According to PBEsol, tetragonal UAu2B2C (space group I4/mmm) has a density of 13.88 g/cm³, a mean distance to the nearest neighbour of 1.945 Å, a lattice constant a of 3.763 Å, a lattice constant c of 11.25 Å and a mean distance from the Au site to its 4 nearest neighbours of 2.318 Å.
At the r²SCAN level, rhombohedral Pt-Ag-Cu-Al compound Pt2AgCu3Al2 (space group R3m) shows a density of 11.28 g/cm³, a mean distance to the nearest neighbour of 2.555 Å, a lattice constant a of 4.253 Å, a lattice constant c of 20.94 Å and a mean distance from the Pt site to its first shell of neighbours of 2.733 Å.
At the r²SCAN level, rhombohedral Pt-Pb compound Pt2Pb5 (space group R-3m) shows a density of 12.54 g/cm³, a mean distance to the nearest neighbour of 2.916 Å, a lattice constant a of 4.743 Å, a lattice constant c of 29.08 Å and a mean distance from the Pb site to its first shell of neighbours of 3.135 Å.
At the r²SCAN level, orthorhombic Au-Sn compound Au3Sn (space group Pmmn) shows a density of 15.37 g/cm³, a mean distance to the nearest neighbour of 2.901 Å, a lattice constant a of 5.163 Å, a lattice constant b of 5.894 Å, a lattice constant c of 5.038 Å and a mean distance from the Au site to its 12 nearest neighbours of 3.008 Å.